Compound	Case	Functional	Distance from Hf to its nearest bonded O neighbour [Å]	Largest bonded Hf–O distance [Å]	min. Hf-O bond length (to surface) [Å]	Length of the longest bond from hafnium to surface oxygen [Å]	Height h above the top non-H atom of the adsorbate-free slab [Å]
hydroxylated monoclinic HfO₂ (1̄11) facet with 2.3 terminal OH and 2.3 μ-OH groups per nm²	Hf atom (bonded to 4 O, and to 2 O of the surface) of intact adsorbed Hf(OiPr)4, areal coverage of 0.57 per square nanometer	r²SCAN+rVV10	1.92	2.11	2.23	2.27	1.0